First-principles data

(20-1)-oriented Ga2Ca3Ge4O14 surface (#5), outermost layer O, subsurface Ge, from the bulk band edges / r2SCAN / ionization potential (IP): 7.47 eV
MgBe2N2 (P-3m1), (10-12) surface, ending in N over Be, from the bulk band edges / HSE06 / ionization potential (IP): 5.53 eV
(10-10)-oriented Al3YC3 surface (#194), outermost layer Al2C (out of Al3C3), subsurface AlC2 (out of Al3C3) and 2 Y, from the bulk band edges / HSE06 / ionization potential (IP): 3.94 eV
(100)-oriented Bi2Ba3O6 surface (#139), outermost layer Bi2Ba3O6, subsurface Bi2Ba3O6, from the bulk band edges / HSE06 / ionization potential (IP): 2.15 eV
(01-18)-oriented SnPbTe2 surface (#160), outermost layer Te, subsurface Pb, from the bulk band edges / HSE06 / ionization potential (IP): 4.55 eV
(210)-oriented ordered In0.75Al0.25As surface (#215), outermost layer As, subsurface InAl, from the bulk band edges / HSE06 / ionization potential (IP): 5.14 eV
spinel ZnIn2O4 (Fd-3m), (110) surface, ending in half a plane of InO2 over ZnInO2, from the bulk band edges / HSE06 / ionization potential (IP): 7.75 eV
Co2B2O5 (P-1), (01-1) surface, ending in O over Co, from the bulk band edges / r2SCAN+U / ionization potential (IP): 6.45 eV
C20H26MnN4O12S2 (P-1), (1-10) surface, ending in H (out of MnC2H4N2O4) over C (out of C4O), HN (out of H2N), C (out of CH2), H (out of HO2), C (out of CH) and CH, from the bulk band edges / HSE06 / ionization potential (IP): 6.02 eV
(001)-oriented ScYN2 surface (#123), outermost layer ScN, subsurface YN, from the bulk band edges / HSE06 / ionization potential (IP): 4.70 eV
(001)-oriented CoCa2SbO6 surface (#14), outermost layer 2 O, subsurface CoSb, from the bulk band edges / r2SCAN+U / ionization potential (IP): 6.60 eV
(010)-oriented ordered In0.25Al0.75N surface (#8), outermost layer InAl3N4, subsurface InAl3N4, from the bulk band edges / HSE06 / ionization potential (IP): 5.99 eV
(311)-oriented V2O5 surface (#12), outermost layer O, subsurface V and O, from the bulk band edges / r2SCAN / ionization potential (IP): 8.61 eV
(102)-oriented ordered Hg0.25Cd0.75Te surface (#121), outermost layer HgCd3Te4, subsurface HgCd3Te4, from the bulk band edges / r2SCAN+rVV10 / ionization potential (IP): 5.39 eV
(31-1)-oriented LiN3 surface (#12), outermost layer N, subsurface LiN, from the bulk band edges / r2SCAN / ionization potential (IP): 6.11 eV
(011)-oriented Ag2TeO3 surface (#14), outermost layer O, subsurface Te, from the bulk band edges / r2SCAN / ionization potential (IP): 5.06 eV
(010)-oriented Zn2Cd3TeSe4 surface (#44), outermost layer CdTe, subsurface CdSe, from the bulk band edges / HSE06 / ionization potential (IP): 5.48 eV
(110)-oriented Al2Ag2SeS3 surface (#5), outermost layer Se, subsurface Al, from the bulk band edges / r2SCAN / ionization potential (IP): 6.30 eV
(30-1)-oriented ordered Mg0.5Zn0.5Se surface (#8), outermost layer MgZnSe2, subsurface MgZnSe2, from the bulk band edges / HSE06 / ionization potential (IP): 6.61 eV
MnCrO4 (Cmcm), (110) surface, ending in O over Cr and 2 O, from the bulk band edges / r2SCAN+U / ionization potential (IP): 7.77 eV
Ba2SrTeO6 (C2/m), (001) surface, ending in half a plane of Sr over O, from the bulk band edges / HSE06 / ionization potential (IP): 3.95 eV
(11-23)-oriented huntite-type YGa3B4O12 surface, outermost layer O (out of BO), subsurface a half layer of B, Y, a half layer of O, O, O, a half layer of Ga, BO, 2 O, a half layer of O and Ga, from the bulk band edges / r2SCAN / ionization potential (IP): 7.40 eV
(100)-oriented Bi4Ge3O12 surface (#220), outermost layer a half layer of Bi, subsurface O (out of GeO4), a half layer of O, a half layer of Ge, 2 O, a half layer of O, 2 Bi, GeO3 (out of GeO4), a half layer of Bi and 2 O, from the bulk band edges / HSE06 / ionization potential (IP): 6.39 eV
(110)-oriented GaCuSeS surface (#9), outermost layer Se, subsurface Ga, from the bulk band edges / HSE06 / ionization potential (IP): 5.71 eV
(100)-oriented VAgOF4 surface (#14), outermost layer F (out of VF), subsurface 2 F, V (out of VF) and AgO, from the bulk band edges / r2SCAN / ionization potential (IP): 8.14 eV
(001)-oriented ordered GeTe0.75Se0.25 surface (#13), outermost layer 2 Ge, subsurface Te3Se, from the bulk band edges / HSE06 / ionization potential (IP): 4.31 eV
Bi2Se3 (C2/m), (001) surface, ending in 2 Se over Bi, from the bulk band edges / r2SCAN+rVV10 / ionization potential (IP): 5.84 eV
(11-20)-oriented CoLaSeO6 surface (#149), outermost layer O, subsurface O and O, from the bulk band edges / HSE06 / ionization potential (IP): 7.48 eV
(01-18)-oriented ZnCdTeSe surface (#160), outermost layer CdSe, subsurface ZnTe, from the bulk band edges / HSE06 / ionization potential (IP): 5.97 eV
(10-10)-oriented VRbBr3 surface (#185), outermost layer a half layer of Br, subsurface RbVBr, from the bulk band edges / r2SCAN+U+rVV10 / ionization potential (IP): 5.74 eV
(100)-oriented FeSi-type OsSi surface, outermost layer Os, subsurface Si, from the bulk band edges / r2SCAN / ionization potential (IP): 4.90 eV
Ca2Mg2As3 (C2/m), (010) surface, ending in Ca2Mg2As3 over Ca2Mg2As3, from the bulk band edges / HSE06 / ionization potential (IP): 4.24 eV